{"formula": "trigonal Ti₂Re", "sg": "P3̄m1", "xc": "RPBE", "remark": "+1.63 eV on another face", "adsorption energy of H less that of N by RPBE [eV]": 1.238}